Within r2SCAN+rVV10, the reaction O-SiCl3* + H2O + pyridine → O-SiCl2(OH)* + pyridine·HCl (co-reactant's ligand exchange; following O-H* + SiCl4 → O-SiCl3* + HCl; the grafted Si is bonded to one O of the surface) on hydroxylated α-cristobalite SiO2(101) (single silanols, 4.9 OH/nm²) (1.63 nm² cell) (remark: the saddle covers only a later part of the step) is found to have a TS bond length of the new Si-O bond of 1.64 Å, a TS bond length of the scissile O-H bond of 4.43 Å and a TS bond length of the scissile Si-Cl bond of 2.75 Å.